Simulation summary

VRh in contact with H-terminated diamond(110) | r2SCAN with HSE06 band edges (remark: this method failed its lab check) | φ_Bn 4.77 eV | φ_Bp 0.53 eV
Rh(110)/TbPO4(100) interface | r2SCAN+rVV10 (remark: this method failed a lab check: work of separation) | separation work 1.01 J/m²
Fd-3m Si(100) on F-43m CdSe(100) | r2SCAN+rVV10 | separation work 1.58 J/m² | shortest film–substrate distance 2.28 Å | dipole-induced potential shift at the interface -0.48 eV
R-3m CsICl2(10-11) on P42/mnm SnO2(100) | r2SCAN+rVV10 | separation work 0.41 J/m² | shortest film–substrate distance 2.15 Å | dipole-induced potential shift at the interface 0.45 eV
crystalline Zr3TaC4/a-Al2O3, with 7 O/nm² at the interface | r2SCAN with HSE06 band edges (remark: a learned potential made the glass; doubtful) | φ_Bp 4.279 eV
Mo(100)/hexagonal GaN(10-10) interface | r2SCAN+rVV10 | shortest film–substrate distance 2.08 Å | dipole-induced potential shift at the interface -0.61 eV
a-Zr0.6Hf0.4O1.22N0.52–GaN interface | r2SCAN with hybrid band edges (remark: a learned potential made the glass) | valence band offset ΔE_v (positive if lower in the insulator) 0.051 eV
PbSe(110)/LaYO3(001) interface | r2SCAN+rVV10 | separation work 1.13 J/m² | shortest film–substrate distance 2.27 Å
PdSi/a-Al2O3 | DFT-r2SCAN (remark: a learned potential made the glass; this method failed a lab check: effective work function on HfO₂) | WF_eff 4.253 eV
ScAl3(100)/PrSF(001) interface | r2SCAN+rVV10 (remark: this method failed a lab check: work of separation) | separation work 1.67 J/m²
P63/mmc Ho(0001) on P-31m InSiTe3(0001) | r2SCAN+rVV10 (remark: this method failed a lab check: work of separation) | separation work 2.00 J/m²
WB2(0001)/PtS2(0001) Schottky contact | r2SCAN+rVV10 with HSE06 band edges (remark: this method failed a lab check: a barrier's change between two metals on one substrate) | φ_Bn 0.69 eV | φ_Bp 0.50 eV